Calculated properties

Task: estimate the PBE0-D3(BJ)//ωB97X-D3(BJ) result for the HfI⁺ + O + 2e⁻ channel in electron ionization of gaseous HfOI (remark: not checked against measurements).
Answer: E$_{th}$ (thermochemical, 0 K) 14.41 eV

Q: What does B2GP-PLYP-D3(BJ)//ωB97X-D3(BJ) give for the gas-phase dissociative ionization e⁻ + SiMe2(iPr) → SiMe(iPr)⁺ + CH3 + 2 e⁻ (remark: not checked against measurements)?
A: The E$_{th}$ (thermochemical, 0 K) is 10.14 eV.

Task: estimate the r2SCAN-D4//ωB97X-D3(BJ) result for the gas-phase dissociative electron attachment e⁻ + Zr(NHMe)4 → Zr(NHMe)3 + NHMe⁻ (remark: not checked against measurements).
Answer: E$_{th}$ (thermochemical, 0 K) 3.41 eV

Task: estimate the CCSD(T)//ωB97X-D3(BJ) result for the gas-phase dissociative electron attachment e⁻ + GeMe2Et → GeMe2 + C2H5⁻ (remark: not checked against measurements; a structure keeps a stray imaginary mode).
Answer: E$_{th}$ (thermochemical, 0 K) 2.15 eV

Q: What does r2SCAN-D4//ωB97X-D3(BJ) give for the gas-phase dissociative ionization e⁻ + Mo(NtBu)Me2 → Mo(NtBu)Me + CH3⁺ + 2 e⁻ (remark: not checked against measurements)?
A: The E$_{th}$ (thermochemical, 0 K) is 12.64 eV.

Q: What does B2GP-PLYP-D3(BJ)//ωB97X-D3(BJ) give for the polar dissociation of an isolated RhOBr molecule to RhBr⁺ and O⁻ by electron impact (remark: not checked against measurements)?
A: The E$_{th}$ (thermochemical, 0 K) is 11.40 eV.

Q: What does CCSD(T)//ωB97X-D3(BJ) give for the gas-phase dissociative electron attachment e⁻ + AlHMe → AlMe + H⁻ (remark: not checked against measurements)?
A: The E$_{th}$ (thermochemical, 0 K) is 1.21 eV.

Q: What does PBE0-D3(BJ)//ωB97X-D3(BJ) give for dissociative attachment of an electron to an isolated Re(NH$_{2}$) molecule yielding NH$_{2}$⁻ and atomic Re (remark: not checked against measurements)?
A: The E$_{th}$ (thermochemical, 0 K) is 2.20 eV.